DFT results

At the r²SCAN+rVV10 level, a surface Ni atom (bonded to 4 Si, and to Cl of the adsorbate; 0.1 Å above the adsorbate-free surface's top heavy atom) beside reacted SiCl4 (split into Cl3Si (on Ni and Si) and Cl (on Si)) on bare NiSi(010), in the setting Pnma, whose b is the shortest axis (coverage 0.89 per nm²) (remark: the thin slab distorts; the surface is metastable, as it has a lower form; other products may be lower) shows a d_min(Ni–Si) of 2.24 Å, a max. Ni-Si bond distance of 2.38 Å and a bond length between surface Ni and adsorbate Cl of 2.53 Å.